Computed values

crystal & system & functional & remark & result \\
\hline
Ga replacing Hf near the interface of an amorphous HfO2 layer on amorphous InGa3Zn2O8 & site in the amorphous HfO2 film, 5.8 Å off interface 2, CN = 7 (O) & DFT-HSE06 & one site in one model; includes a wider rearrangement of the stack; involves a charge at which the stack's own anions bond to each other; this method missed its lab check & (+1/-1) charge transition level above the a-InGa3Zn2O8 VBM 1.12 eV; depth of the (+1/-1) defect level below the conduction band edge of amorphous InGa3Zn2O8 1.74 eV; (+1/-1) charge transition level above the a-HfO2 VBM 1.01 eV; depth of the (+1/-1) defect level below the conduction band edge of amorphous HfO2 4.54 eV \\
oxygen vacancy (V_O) close to the interface between amorphous Al2O3 and amorphous InGa3Zn2O8 & at a depth of 0.7 Å in amorphous Al2O3 from interface 1 & HISS & one site in one model; one charge is only metastable; includes a wider rearrangement of the stack; an unsure charge correction; a lower structure may be missing; the same calculation in HSE06 missed its lab check & (+2/+1) charge transition level above the a-InGa3Zn2O8 VBM 5.99 eV; (+2/0) charge transition level above the a-InGa3Zn2O8 VBM 4.72 eV \\